| Compound | Space group | Method | E_f [eV/atom] | measured |
|---|---|---|---|---|
| zinc-blende LiI | - | DFT (PBE) | -1.24 | LiI (cubic, Fm-3m): formation enthalpy = -271 kJ/mol |
| Li₅S₃ | I4/mmm | r2SCAN meta-GGA | -1.38 | - |